Ni2SSe2 in R-3m, rhombohedral (under an applied pressure of 1.5 GPa) was studied in v2-sregTM, where its density of electronic states g(E) within roughly 0.2 eV on either side of the Fermi level equals 0.627 states/eV per atom.